crystal & system & theory & remark & solute binding energy relative to a substitutional site in bulk Cu, negative if bound [eV] \\
\hline
Pd solute at the Σ5(310)[001] STGB in fcc Cu & Cu-site substitution, d = 2.1 Å from the GB plane, GB area per solute 0.81 nm² & r²SCAN & this method missed its lab check & -0.08 \\